Calculated properties

Ir(C2H4)2Cp adsorbed on Ir(111) precovered with 1.2 (Cp) per nm², 1.61 nm² cell; rev-vdW-DF2 (remark: this method missed its lab check on clean surfaces); formation energy (against Ir(C2H4)2Cp(g)): -0.84 eV
substitutional carbon on the silicon site in the vicinity of the polar-face 4H-SiC/SiO2 interface, 2.3 Å into the amorphous SiO2 from interface 2, the C face, (000-1), of 4H-SiC against SiO2, at a site bonded to 4 O, Fermi level at the VBM of 4H-SiC, against graphite and Si; HISS (remark: one site in one model; not checked against measurements); E_f (q = +1): 7.60 eV
HCOO on the (321) surface of molybdenum precovered with 7.2 chlorine atoms per nm², 1.11 nm² cell; optB88-vdW//rev-vdW-DF2 (remark: the same calculation in rev-vdW-DF2 missed its lab check on clean surfaces); formation energy w.r.t. H2O(g) + CH4(g) + H2(g): 0.61 eV; ΔE_ads relative to the clean surface (positive = weaker adsorption): 1.20 eV
interstitial O in the near-interface region of the Al2O3/As-terminated In0.5Ga0.5As(001) system, 0.4 Å into the In0.5Ga0.5As from interface 1, the upper As-terminated (001) face of In0.5Ga0.5As against Al2O3, bonded to 3 Al at charge 0, bonded to 3 Al at charge -2, Fermi level at the VBM of In0.5Ga0.5As, against O2 molecules; HISS (remark: one site in one model; the defect moves or rebonds away from this site; not checked against measurements); E_f (q = 0): -3.02 eV